formula, system, method, remark, molecular adsorption energy (negative if bound) [eV]
methylated a-SiO2 (SiOCH model) with 2.8 Si-CH3 and 1.4 OH per nm², "tricarbonyl(trimethylenemethane)ruthenium adsorbed on a full inhibitor layer of (dimethylamino)trimethylsilane (bound by SiMe3(NMe2) + H* → SiC3H9* + C2H7N; 0.7 per nm²), supercell area of 1.45 nm²", optB88-vdW//r2SCAN+rVV10, not checked against measurements; one patch of a glass that a learned potential made; the slab may have a lower form, -0.74
bare Ru(0001) surface, "(tert-butylimido)tris(dimethylamido)tantalum adsorbed, supercell area of 1.01 nm²", r2SCAN+rVV10, crowded by its periodic images, -4.02
amorphous Si3N4 with 4.3 NH2 and 4.3 NH per 100 Å² of surface, "Mo(C6H6)2 adsorbed on a full inhibitor layer of acetic acid (bound by AcOH + NH2* → C2H3O2* + NH3; 4.3 per nm²), less one molecule per cell,, supercell area of 1.16 nm²", rev-vdW-DF2//r2SCAN+rVV10, not checked against measurements; a structure isn't fully relaxed; one patch of a glass that a learned potential made; the slab has a lower form, -0.73
bare W(110) surface, "trimethylaluminium adsorbed on a full inhibitor layer of aniline (bound by aniline → C6H6N* + ½ H2; 2.0 per nm²), supercell area of 1.48 nm²", optB88-vdW//r2SCAN+rVV10, not checked against measurements, -1.12
clean a-Al2O3 surface, "aniline adsorbed, supercell area of 1.11 nm²", rev-vdW-DF2//r2SCAN+rVV10, this method missed its lab check on desorption; one patch of a glass that a learned potential made, -1.62
bare Mo(110) surface, "bis(cyclopentadienyl)dihydridomolybdenum adsorbed on a full inhibitor layer of bis(dimethylamino)dimethylsilane (bound by SiMe2(NMe2)2 → SiC6H17N2* + ½ H2; 2.0 per nm²), supercell area of 1.54 nm²", r2SCAN+rVV10, not checked against measurements, -0.72
amorphous HfO2 surface bearing 6.7 OH groups per nm², "methoxo(methyl)bis(methylcyclopentadienyl)hafnium adsorbed on a full inhibitor layer of acetic acid (bound by AcOH + OH* → C2H3O2* + H2O; 6.7 per nm²), less one molecule per cell,, supercell area of 1.19 nm²", ωB97M-V//r2SCAN+rVV10, not checked against measurements; one patch of a glass that a learned potential made, -0.88
bare Cu(111) surface, "MoO2Cl2 adsorbed on a full inhibitor layer of butylphosphonic acid (bound by BuPO3H2 → PC4H10O3* + ½ H2; 5.4 per nm²), supercell area of 1.48 nm²", rev-vdW-DF2//r2SCAN+rVV10, not checked against measurements, -0.30